Computed values

- Zr substituting for Rh at the Σ3 (111)[1-10] symmetric tilt grain boundary in CsCl-type RhAl, one solute atom per 0.61 nm²: r2SCAN meta-GGA (remark: not checked against measurements) solute segregation energy to the energetically preferred site from a substitutional site in bulk RhAl (negative if bound) -2.45 eV